First-principles data

## wurtzite gallium mononitride, N-site vacancy next to a substitutional In impurity at the Ga site, charge 0, spin 1/2, about Cs symmetry, nucleus: Ga with 3 N at 1.95 Å, with the most spin
PBEsol on HSE06 geometries results
⁶⁹Ga quadrupole coupling constant: 27.7 MHz
∫(ρ↑ − ρ↓) dV over the atom's Voronoi cell: 0.200 electrons